Simulation summary

TaOs3 [P63/mmc] by DFT-r2SCAN → formation energy -0.1 eV per atom
hexagonal VSi2 by DFT-r2SCAN → density 4.75 g/cm³, energy above competing phases -115 meV/atom, cohesive energy 5.13 eV/atom, states at Fermi level 0.52 per eV per atom [measured: density 4.66 g/cm³ (X-ray)]